Simulation summary

B₆NP₄As (P3m1) by WC (remark: doubtful: it includes the strain energy of another functional's geometry) → energy of formation -0.23 eV per atom
Zr₄NbC₃N₂ (R3̄m) by SG4 → energy of formation -1.30 eV per atom